A vacancy of As next to interstitial H in zinc-blende GaAs (F-43m) (charge -1, spin 1/2, about C1 symmetry, nucleus: Ga with 4 As at 2.45 to 2.46 Å, 4.14 Å from the atom with the most spin) was studied in HSE06 (remark: this charge is never the stable one; the isotropic part lacks core polarization), where its ⁶⁹Ga principal hyperfine coupling constant (smallest in magnitude) equals 108 MHz, its intermediate-magnitude principal value of the ⁶⁹Ga hyperfine tensor equals 110 MHz and its largest-magnitude principal value of the ⁶⁹Ga hyperfine tensor equals 130 MHz.

the gas-phase dissociative ionization e⁻ + GeH3(OSiMe3) → GeH3⁺ + OSiMe3 + 2 e⁻ was studied in r²SCAN-D4//ωB97X-D3(BJ) (remark: not checked against measurements), where its thermochemical threshold E_th(0 K) equals 12.33 eV.

Within HSE06 on r²SCAN geometries, Si on C's site at the Si core of the Lomer edge dislocation in silicon carbide (SiC) (F-43m, No. 216) (Burgers vector 1/2⟨110⟩, line along ⟨110⟩, glide plane (001), core structure: 5/7 ring, one defect per 12.3 Å of line) (remark: the same calculation in r2SCAN missed its lab check in Si; the crystal between the cell's cores is strongly sheared) is found to have a dislocation binding energy of the defect with charge 0, positive if attractive of 4.36 eV and a dislocation binding energy of the defect with charge +1, positive if attractive of 4.73 eV.

Within r²SCAN-D4//ωB97X-D3(BJ), the gas-phase electron-impact dissociative ionization GeOBr2 + e⁻ → GeOBr⁺ (rearranged) + Br + 2e⁻ (remark: not checked against measurements) is found to have a thermochemical threshold E_th(0 K) of 11.89 eV.

the gas-phase insertion reaction of SiF2 with RhCl(CO)2 giving Rh(SiClF2)(CO)2 was studied in ωB97X-D3(BJ), where its ΔS_TS (298 K, 1 bar, singlet, step 2 of 2, vs. separated reactants) equals -176.1 J/(mol K) and its zero-point energy contribution to the transition-state enthalpy relative to the separated reactants (singlet pathway, step 2 of 2) equals 4.3 kJ mol⁻¹.

Within detailed balance with unit sticking on r²SCAN+rVV10//rev-vdW-DF2, N2 on the mixed cobalt/silicon-terminated CoSi2 (110) surface (remark: the same calculation in rev-vdW-DF2 missed its lab check on binding energies) is found to have a desorption rate constant at 200 °C, log10(k/s⁻¹) of 8.5, a desorption rate constant at 300 °C, log10(k/s⁻¹) of 9.7 and a desorption rate constant at 400 °C, log10(k/s⁻¹) of 10.5.

Within rev-vdW-DF2, an adlayer of acac on Ru(10-11) (1.59 nm² cell, acac: acetylacetonate) is found to have a WF at 2.5 per nm² of 3.64 eV, a mean atoms-in-molecules (Bader) net charge per adsorbate at 2.5 per square nanometre of -1.03 e, a WF at 3.2 per nm² of 3.19 eV, a mean atoms-in-molecules (Bader) net charge per adsorbate at 3.2 per square nanometre of -0.84 e, a WF at 3.8 per nm² of 2.92 eV and a mean atoms-in-molecules (Bader) net charge per adsorbate at 3.8 per square nanometre of -0.77 e.

Within r²SCAN+rVV10, a 3-atom W cluster on TiN(111), with a full layer of O in the places of the next N, and H on one O in three (lowest form found, unreacted with the surface) (remark: this method missed its lab check; rests on an intact structure that is metastable against reacting with the surface; an idealized termination) is found to have an E_b = [n E_adatom/slab − E_cluster/slab − (n − 1) E_slab]/n of 1.43 eV, an energy required to detach a single atom from the cluster onto the bare surface as an isolated adatom of 2.76 eV, a ΔE per atom relative to bulk metal of 4.41 eV and a cluster binding energy per atom with respect to atoms in vacuum (> 0 if bound) of 3.94 eV.

Within HSE06, TlAuLi2 (F-43m, No. 216) (r2SCAN structure) (remark: the lattice has imaginary phonons at 295 K in one or more functionals) is found to have a Fermi velocity averaged over the Fermi surface of 12.2 ×10⁵ m/s.

the gas-phase dissociation CH3CO → CH2=C=O + H (parent molecule: acetyl radical) was studied in ωB97M-V//ωB97X-D3(BJ) (remark: not checked against measurements), where its BDE at 0 K equals 1.76 eV.

A Ga atom (neighbours O at 1.83, 1.88, 1.89 and 2.28 Å; nearest metal Zn at 2.83 Å; 1.8 Å from the defect) at an O vacancy (charge +1; the missing O was bonded to 1 In and 2 Ga; nearest metals Ga at 1.8 Å, In at 1.9 Å, Ga at 2.9 Å, In at 3.0 Å and Zn at 3.3 Å) in a-InGaZnO (In:Ga:Zn = 4:2:3) was studied in HSE06 on r²SCAN geometries (remark: not checked against measurements; a learned potential made the glass; this method's Ga and In couplings were 30 to 70% too small in two measured radicals; the isotropic part lacks core polarization; this form is never the stable one in HSE06), where its ⁶⁹Ga isotropic hyperfine coupling constant equals 625 MHz, its principal value of A(⁶⁹Ga) with the smallest magnitude equals 578 MHz, its intermediate-magnitude principal value of the ⁶⁹Ga hyperfine tensor equals 581 MHz and its largest-magnitude principal value of the ⁶⁹Ga hyperfine tensor equals 714 MHz.

The etch step (*Ge)3GeCl + MeOH(g) → (*Ge)3Ge(OCH3) + HCl(g) (MeOH replacing Cl) on chlorine-terminated germanium (111) with one Ge-Cl bond per top-layer atom (1.25 nm² cell) was studied in RPBE//r²SCAN+rVV10 (remark: r2SCAN+rVV10 missed its lab check on barriers), where its E_a (from the adsorbed state) equals 1.89 eV, its energy of the transition state with respect to the infinitely separated reactants equals 1.99 eV, its activation energy of the reverse reaction starting from the adsorbed products equals 1.22 eV and its overall barrier height (greatest energy of any state above any preceding one, desorption steps included) equals 1.99 eV.

Within r2SCAN, an O atom (bonded to 1 In, 1 Ga and 2 Zn; to 1 In, 1 Ga and 1 Zn without the defect; 3.71 Å from the defect) at an O vacancy holding one H (charge +1; as H on metal; the missing O was bonded to 1 Ga and 2 Zn; nearest metals Zn at 1.8 Å, Zn at 2.6 Å, Ga at 3.5 Å, Zn at 3.6 Å and Zn at 3.6 Å) in amorphous-phase InGaZnO4 (remark: not checked against measurements; a learned potential made the glass; includes a lasting rearrangement of the glass; without the cell's charged background, about 0.2 eV higher per unit of positive charge; with the core hole its sign may differ) is found to have an initial-state contribution to the O 1s binding energy shift from the average over O atoms in the defect-free film of -0.21 eV and a ΔE_B(O 1s, initial state) with respect to the same site in the defect-free cell of 0.58 eV.

C_O in low quartz (silica) (net spin 1 μB at charge -1 and 0 μB at charge -2) was studied in HSE06 (remark: such energies were too low in their lab check), where its vertical optical ionization energy, electron to the conduction band, initial charge state -2 equals 3.89 eV and its E_em for hole capture at q = -2 (vertical, if radiative) equals 3.93 eV.

An In atom (bonded to 5 O; 2.95 Å from the defect) at an O vacancy (charge +2; the missing O was bonded to 1 Ga and 2 Zn; nearest metals Zn at 2.4 Å, Zn at 2.5 Å, Ga at 2.7 Å, In at 2.9 Å and Ga at 3.4 Å) in a-InGaZnO (In:Ga:Zn = 5:1:3) was studied in r2SCAN (remark: such values missed their lab check, which had only other elements; a learned potential made the glass), where its ¹¹⁵In NQCC (C_Q) equals 257 MHz and its asymmetry parameter η of the electric field gradient tensor equals 0.47.

Within PBEsol, Si:ZrO2 in the antipolar Pbca phase, 6.25 cation% Si (clamped to the polar phase's (001) plane at +2% biaxial strain, in its own lowest orientation, one quasi-random Zr30Si2O64 cell) (remark: not checked against measurements) is found to have a smallest pseudocubic lattice constant of 4.925 Å, an intermediate pseudocubic lattice parameter of 5.139 Å and a pseudocubic long-axis length of 5.396 Å.

the aqueous cleavage of the Si-O bond of Si(OH)F2-OSiH3 (a cluster model of SiO2) by F⁻ (2 further explicit waters, etchant at 1 mol/L, associative path) was studied in ωB97M-V/C-PCM//B3LYP-D4 (remark: this method missed its lab check), where its free energy of the pre-reaction complex with respect to the isolated reactants at 25 °C equals -4.8 kJ mol⁻¹, its first transition-state free energy referenced to the reactants at infinite separation (silicon–fluorine bond formation, 25 °C) equals 4.3 kJ mol⁻¹, its ΔG of the first intermediate (adduct) vs. separated reactants at 25 °C equals -32.8 kJ mol⁻¹, its Gibbs free energy of the second intermediate (adduct) relative to the separated reactants at 25 °C equals -2.6 kJ mol⁻¹, its Gibbs energy ΔG at 25 °C of the third TS referenced to the separated reactants (Si–O bond rupture accompanied by 2 hydrogen transfers) equals 45.5 kJ mol⁻¹ and its free energy of the product complex with respect to the isolated reactants at 25 °C equals -27.1 kJ mol⁻¹.

Within r²SCAN-D4//ωB97X-D3(BJ), the gas-phase ion-pair formation e⁻ + Me2C=CH2 → CH3C(CH2)2⁺ + H⁻ + e⁻ (parent molecule: isobutene) (remark: not checked against measurements) is found to have a thermochemical threshold E_th(0 K) of 10.87 eV.

Within HSE06 (partly with r²SCAN force constants) + T-matrix and Boltzmann transport, Y_Ga in wurtzite gallium nitride (neutral, averaged over directions) (remark: the same calculation in r2SCAN missed its lab check; from a small supercell, whose images affect the defect strongly) is found to have a κ_ph (T = 300 K, n_def = 1 × 10¹⁷ cm⁻³) of 238 W/mK, a phonon thermal conductivity at 300 K and a defect density of 1 × 10¹⁸ cm⁻³ of 234 W/mK, a lattice thermal conductivity (LTC) with 1 × 10^19 defects/cm^3 at T = 300 K of 208 W/mK, a lattice contribution to the thermal conductivity at 300 K with 1 × 10²⁰ defects per cm³ of 126 W/mK and a phonon thermal conductivity at 300 K and a defect density of 1 × 10²¹ cm⁻³ of 45.4 W/mK.

the gas-phase ligand exchange Rh(acac)(cod) + BH3 → RhH(cod) + BH2OC(CH3)(CHC(CH3)(O)) (acac: acetylacetonate, cod: 1,5-cyclooctadiene) was studied in ωB97M-V//ωB97X-D3(BJ), where its Eckart tunneling correction factor for the highest transition state at 100 °C equals 1, its Eckart tunneling correction factor for the highest transition state at 200 °C equals 1, its Eckart tunneling correction factor for the highest transition state at 300 °C equals 1 and its Eckart tunneling correction factor for the highest transition state at 400 °C equals 1.

Within PBEsol, anatase-phase TiO2 ((100) film at +1% biaxial strain, space group Imma, the ideal anatase cell's axes, single domain at 0 K and fixed strain) (remark: the same calculation in r2SCAN+rVV10 missed its lab check) is found to have an effective out-of-plane k value over ±1 MV/cm of 56.4, a through-thickness polarization induced by a 1 MV/cm field of 4.91 μC/cm2 and an out-of-plane energy storage density at 1 MV/cm of 2.44 J/cm³.

A C atom (bonded to 3 H and Al; one of 2 alike) of intact adsorbed AlMe2(OiPr) on amorphous Al2O3 with 7.2 OH groups/nm² (coverage 0.90 per nm²) was studied in PBEsol ΔSCF on r²SCAN+rVV10 geometries (remark: not checked against measurements; one small patch, and a learned potential made the glass; the surface is metastable, as it has a lower form; a bond of the surface opens), where its shift in C 1s binding energy from that of C bonded to 3 H and Al in dimethylaluminum isopropoxide (DMAI) vapor equals -1.46 eV.

wurtzite-structure AlN with 8.33% of its cation sites occupied by Y ((0001) film at -1% biaxial strain, one quasi-random Al44Y4N48 cell, single domain) was studied in r²SCAN+rVV10 (remark: not checked against measurements), where its piezoelectric coefficient e33 equals 1.52 C m⁻², its piezoelectric coefficient e31 equals -0.72 C m⁻², its piezoelectric coefficient e15 equals -0.42 C m⁻² and its e31,eff of a substrate-clamped thin film equals -1.24 C m⁻².

Within PBE0-D3(BJ) on r²SCAN+rVV10 geometries, the reaction Si-Si + H2O → Si-OH + H-Si of one molecule with one Si-Si bond in SiOₓ (amorphous, x = 1.5, cell formula Si44O66) (at one 2.31 Å bond picked as typical, with the attacked Si bonded to 1 O and 3 Si, and the leaving Si to 3 O and 1 Si at angles of 105°, 111° and 116° to the bond) (remark: the same calculation in r2SCAN+rVV10 missed its lab check on reaction energies; the glass is a bond-switching model) is found to have an overall reaction energy from the free gas molecule and guest-free glass to the product (negative if downhill) of -0.20 eV.